Computed values

[r2SCAN meta-GGA] InGaZnO₄ quenched into the amorphous state at 3 K ps⁻¹, Ga atom (bonded to 4 O; 2.51 Å from the defect) at interstitial H (charge -1; as a hydroxyl; nearest metals Ga at 2.4 Å, Ga at 2.5 Å, Zn at 2.5 Å, Ga at 2.8 Å and In at 2.8 Å) (remark: such values missed their lab check; a learned potential made the glass; the structure isn't a minimum in HSE06; metals trap two of the electrons, and in HSE06 such forms are almost never as stable as charge +1; includes a lasting rearrangement of the glass; the sign means little, as η is near 1): quadrupole coupling C_Q of ⁷¹Ga = -12.9 MHz, field-gradient asymmetry η = 0.91
[LAK on r²SCAN geometries] Ga₂O₃ in the amorphous phase, Ga atom (bonded to 4 O; 2.68 Å from the defect) at an O vacancy holding two H (charge 0; as two H on metals; the missing O was bonded to 3 Ga; nearest metals Ga at 1.6 Å, Ga at 1.8 Å, Ga at 2.7 Å, Ga at 2.8 Å and Ga at 3.4 Å) (remark: such values missed their lab check; a learned potential made the glass; the sign means little, as η is near 1): quadrupole coupling C_Q of ⁷¹Ga = 5.6 MHz
[r2SCAN meta-GGA] non-crystalline In–Ga–Zn oxide with [In]:[Ga]:[Zn] = 5:1:6, Ga atom (bonded to 5 O at 1.86 to 2.14 Å), defect-free quenched configuration #2 (remark: such values missed their lab check; a learned potential made the glass): quadrupole coupling C_Q of ⁷¹Ga = -22.7 MHz, field-gradient asymmetry η = 0.55
[LAK on r²SCAN geometries] amorphous gallium zinc oxide with an atomic Ga:Zn ratio of 5:1, Ga atom (bonded to 4 O; 3.77 Å from the defect) at an O vacancy holding one H (charge -1; as H on metal; the missing O was bonded to 2 Ga and 2 Zn; nearest metals Ga at 1.4 Å, Ga at 1.7 Å, Ga at 2.1 Å, Ga at 3.0 Å and Ga at 3.6 Å) (remark: such values missed their lab check; a learned potential made the glass; metals trap two of the electrons, and in HSE06 such forms are almost never as stable as charge +1): quadrupole coupling C_Q of ⁷¹Ga = 14.7 MHz